Calculations on the reaction Si-H + H2 → Si-H + H2 of one molecule with one Si-H bond in hydrogenated amorphous silicon carbonitride (a-SiCN:H, 39 at.% H, Si36N22C28H54 cell) (at one 1.48 Å bond picked as typical, with the attacked Si bonded to 1 H, 1 N and 2 C, and the leaving H to 1 Si) with r2SCAN+rVV10 (remark: this method missed its lab check on reaction energies; the glass is a bond-switching model; an exchange, so it measures only a rearrangement of the glass) yield an E(reacted glass) + E(gas-phase by-product) − E(pristine glass) − E(gas-phase reactant) of 0.00 eV. With rev-vdW-DF2//r2SCAN+rVV10, we obtain for the MeOH adsorbate on a clean GaN(10-10) surface (coverage 1.01 per nm², reacted: split into CH3O (on Ga) and H (on N), 1 O-H bond opened) (remark: not checked against measurements; other products may be lower) an energy of reactive adsorption from the gas phase, negative for exothermic adsorption of -2.18 eV. With r2SCAN+rVV10, we obtain for wurtzite Al0.75Sc0.25N with O on 6.25% of the anion sites and compensating vacancies on 2.08% of the cation sites (stress-free, one quasi-random Al35Sc12N45O3 cell) (remark: this method missed its lab check) an electromechanical coupling coefficient k_t² of 14.1 %. With ωB97M-V//ωB97X-D3(BJ), we obtain for the gas-phase dissociative electron attachment e⁻ + SiBrI2 → SiBrI + I⁻ (remark: not checked against measurements) a thermochemical threshold at 0 K of -1.61 eV. Calculations on octafluorocyclobutane adsorbed on 4H-SiC(0001), with one H on each top Si atom (coverage 1.02 per nm², intact) with r2SCAN+rVV10 yield an adsorption-induced deformation energy of the surface of 0.00 eV, an energy cost of distorting the adsorbate from its free geometry to its adsorbed geometry of 0.00 eV, an interaction energy of the deformed adsorbate and surface of -0.26 eV and a ΔEc,nl on adsorption (nonlocal dispersion term) of -0.23 eV. With PBEsol, we obtain for the band of the skeletal bend at N bonded to two C and two Ru (mixed with the antisymmetric Ru-N stretch of N bonded to two C and two Ru; skeletal bend at Ru bonded to N and 9 Ru; the 2nd highest in wavenumber of 3 such; one mode per cell) at the reacting site before the step NMe2* + H* → HNMe2 (earlier: HNMe2 dissociates at a bond to H) on bare ruthenium (0001) substrate (1.0 nm² cell) (remark: not checked against measurements) an infrared intensity I⊥ (per cell, field perpendicular to the surface plane) of 0.0 km/mol. With r2SCAN+rVV10, we obtain for the etch step H(g) → H (on the site's own Si), with the surface's Si-Si (the named bond) parted, which frees SiH2(OH)2 (the first reaction of H• near the Si-Si back bond of (*Si)SiH(OH)2) on Si(111), with one H on each top Si atom (1.15 nm² cell) (remark: its electronic state is in doubt) a zero-point contribution to the reaction energy, referenced to the separated reactants and taken to the product of 0.21 eV. Calculations on the N interstitial (N(i)) in ceria (CeO2) (space group Fm-3m) with HSE06 (remark: a lower state may be missing; this method missed its lab check on levels) yield an E_ZPL (hole capture, initial charge +1) of 1.93 eV, a Franck–Condon shift for hole capture at charge +1 of 1.11 eV, an average phonon energy for hole capture in charge state +1 of 62 meV, a lower bound on the Huang–Rhys factor S for hole capture in charge state +1 of 17.9, a classical hole capture barrier (q = +1) of 0.15 eV and a photoluminescence peak energy for radiative recombination of a valence-band hole with the defect in charge state +1 of 0.82 eV. With transition-state theory on r2SCAN+rVV10, we obtain for tetrakis(ethylmethylamido)hafnium adsorbed on a full inhibitor layer of acetic acid (bound by AcOH + NH2* → C2H3O2* + NH3; 4.3 per nm²), less one molecule per cell, on amorphous Si3N4 with 4.3 NH2 and 4.3 NH per nm² (1.16 nm² cell, gas at 10 Pa) (remark: not checked against measurements; crowded by its periodic images; one patch of a glass that a learned potential made; the slab has a lower form; with estimated vibrations) a base-10 logarithm of the equilibrium fractional coverage of the intact adsorbate at 250 °C, without reactions of -7.1. Calculations on B11 TiCu (r2SCAN structure) with r2SCAN + Boltzmann transport with a constant mean free path (remark: this method missed its lab check) yield an apparent Hall density at T = 295 K based on the magnitude of the average RH of 6.24 ×10²² cm⁻³ and a ratio of Hall mobility to mean free path (in nm) at 295 K of 0.889 cm²/Vs. Calculations on CH3F(a) → CH3(a) + F(a) on the Rh(211) facet with r2SCAN+rVV10//rev-vdW-DF2 (remark: the same calculation in rev-vdW-DF2 missed its lab check; the slab's lower magnetic state isn't used) yield an ETS − EIS, with the adsorbed reactant as initial state of 0.97 eV and an Ea,app (from the gas-phase reactant) of 0.48 eV. With harmonic transition-state theory on optB88-vdW//rev-vdW-DF2, we obtain for the reaction TaI* + H* → Ta* + HI* on N-terminated ε-TaN(10-11) (remark: the same calculation in rev-vdW-DF2 missed its lab check on barriers; no saddle, and the path may rise further) a log₁₀(k1/s⁻¹), forward step, per site with θ = 1 for each adsorbed reactant, T = 200 °C of -22.6, a log₁₀(k1/s⁻¹), forward step, per site with θ = 1 for each adsorbed reactant, T = 300 °C of -16.2, a log₁₀(k1/s⁻¹), forward step, per site with θ = 1 for each adsorbed reactant, T = 400 °C of -11.6 and a common logarithm of the rate constant of the back reaction in s⁻¹ per site, at 300 °C and unit coverages of 7.6. Calculations on cubic C (space group Fd-3m) (in compression along [111], other stresses relaxed) with r2SCAN yield a d(C–C) of the most stretched bond at a compressive strain of 0% of 1.541 Å, a d(C–C) of the most stretched bond at a compressive strain of 0.8% of 1.540 Å, a d(C–C) of the most stretched bond at a compressive strain of 2% of 1.538 Å, a d(C–C) of the most stretched bond at a compressive strain of 4% of 1.535 Å, a d(C–C) of the most stretched bond at a compressive strain of 6% of 1.532 Å and a d(C–C) of the most stretched bond at a compressive strain of 8% of 1.528 Å. Calculations on an O atom (bonded to 3 In and 1 Zn; 3.35 Å from the defect) at interstitial H (charge -1; as H on metal; nearest metals Zn at 1.6 Å, Zn at 1.7 Å, Zn at 3.0 Å, Ga at 3.1 Å and Zn at 3.2 Å) in am-InGaZnO4 with LAK on r2SCAN geometries (remark: such values missed their lab check; a learned potential made the glass; usually not the lowest form at this charge) yield a ¹⁷O quadrupole coupling C_Q (eQV_zz/h) of 2.51 MHz. Calculations on interstitial C in a stack with an a-Al2O3 dielectric and Mo(110) top and bottom electrodes (1.3 Å from the electrode's outer plane at interface 1, 8.9×10¹³ per cm²) with r2SCAN (remark: one site in one model; includes a wider rearrangement of the stack; not checked against measurements) yield a formation energy at the electrode's Fermi level (against graphite) of 0.09 eV. Calculations on an O vacancy close to the interface between SiO2 and 4H-SiC(11-20) (4.9 Å into the amorphous SiO2 from interface 1, at a site bonded to 2 Si) with HSE06 (remark: one site in one model; not converged with the cell's size; this method missed its lab check) yield a disproportionation energy U_eff for 2 D^q → D^(q+1) + D^(q−1), q = +1 of -1.66 eV. With transition-state theory on optB88-vdW//r2SCAN+rVV10, we obtain for the reaction [C2H5O]* + HfCl4 → Cl* + [C2H5O]HfCl3 at a full inhibitor layer of ethanol (bound by EtOH → C2H5O* + ½ H2; 5.4 per nm²) on Co(0001) (clean surface) (1.47 nm² cell, gas at 10 Pa) (remark: not checked against measurements; with estimated vibrations) a base-10 logarithm of the product desorption rate constant in s⁻¹ at 250 °C of 12.1. Calculations on the appearance of Br⁺ from gaseous SnCl3Br under electron impact (co-products: SnCl3 + 2 e⁻) with r2SCAN-D4//ωB97X-D3(BJ) (remark: not checked against measurements) yield a thermochemical threshold at 0 K of 14.78 eV. Calculations on the Ru interstitial (Ru(i)) in m-HfO2 (net spin 2 μB at charge +2 and 1 μB at charge +1) with DD-r2SCAN (remark: the spin is unsure; such values missed their lab check) yield a ΔE_rel at q = +2, initial geometry q = +1 of 0.91 eV, a Huang–Rhys factor S for relaxation in charge state +2 from the geometry of charge state +1 of 19, an effective phonon frequency ħΩ for charge state +2 in the +2/+1 configuration coordinate diagram of 41 meV, a ΔE_rel at q = +1, initial geometry q = +2 of 0.90 eV, a Huang–Rhys factor S for relaxation in charge state +1 from the geometry of charge state +2 of 19 and an effective phonon frequency ħΩ for charge state +1 in the +2/+1 configuration coordinate diagram of 40 meV. Calculations on the gas-phase reaction Hf(CH3O)3Cp + HOSiH2OSiH2OH → Hf(OSiH2OSiH2OH)(CH3O)3 + CpH (path: direct proton transfer from the second OH; second reactant: a molecular model of a pair of neighbouring silanols; surface modeled: silica) with ωB97M-V//ωB97X-D3(BJ) yield an Eckart tunnelling factor κ at 100 °C for the highest TS of 1, an Eckart tunnelling factor κ at 200 °C for the highest TS of 1, an Eckart tunnelling factor κ at 300 °C for the highest TS of 1 and an Eckart tunnelling factor κ at 400 °C for the highest TS of 1. With B3LYP-D4/C-PCM, we obtain for the second transition state in the aqueous cleavage of the Y-O bond of YF2(H2O)-OY(OH)2(H2O) (a cluster model of Y2O3) by HCl (3 further explicit waters, etchant at 1 mol/L, its parts already together, a path on which the metal first binds the new group; at this point: Y-O breaks) an internuclear distance of the scissile Y–O bond to the leaving group of 3.244 Å and an imag. freq. (abs. value) of 82 1/cm. With HSE06, we obtain for interstitial Fe in α-Al2O3 (space group R-3c) (charge +1, spin 3/2, about Ci symmetry, nucleus: Al with 6 O at 1.84 to 2.03 Å and 1 Fe at 2.19 Å, 2.19 Å from the atom with the most spin, mean of 2 alike) (remark: the isotropic part lacks core polarization) a smallest-magnitude principal value of the ²⁷Al hyperfine tensor of -20.9 MHz, an intermediate-magnitude principal value of the ²⁷Al hyperfine tensor of -23.4 MHz and a largest-magnitude principal component of A(²⁷Al) of -23.5 MHz. Calculations on H2O2 adsorbate on a clean TiSi2(001) substrate (C54 phase) (coverage 0.64 per nm², reacted: split into OH (on Ti) and OH (on Si and Ti), 1 O-O bond opened) with rev-vdW-DF2 (remark: not checked against measurements; the thin slab distorts; the surface is metastable, as it has a lower form; other products may be lower) yield an energy of reactive adsorption from the gas phase, negative for exothermic adsorption of -6.27 eV. Calculations on an O atom (bonded to 4 In; 3.93 Å from the defect) at interstitial H (charge -1; as H on metal; nearest metals In at 1.9 Å, In at 2.0 Å, In at 2.8 Å, In at 2.8 Å and In at 3.3 Å) in amorphous In2O3 with HSE06 on r2SCAN geometries (remark: such values missed their lab check; a learned potential made the glass; usually not the lowest form at this charge; the sign means little, as η is near 1) yield a ¹⁷O quadrupole coupling C_Q (eQV_zz/h) of -1.53 MHz.